Calculated properties

Sc₃ZrO₆ (Ia3̄)
functional: r2SCAN+rVV10
formation enthalpy: -3.73 eV per atom

Sr₄Nb₂O₉ (P6₃/m)
functional: r²SCAN
formation enthalpy: -3.18 eV per atom

Ba₄MgAg₃ (Pmm2)
functional: r²SCAN
formation enthalpy: -0.19 eV per atom

CuTaS₃ (Pnma)
functional: r²SCAN
formation enthalpy: -0.92 eV per atom

CeNiB4 (I4/mmm)
functional: r²SCAN
formation enthalpy: -0.61 eV per atom

Au₂TiAl (Fm3̄m)
functional: r²SCAN
formation enthalpy: -0.47 eV per atom

LuBiTe₃ (R3̄m)
functional: r2SCAN+rVV10
formation enthalpy: -0.87 eV per atom

Ti₃SiO (Cmcm)
functional: r²SCAN
formation enthalpy: -1.60 eV per atom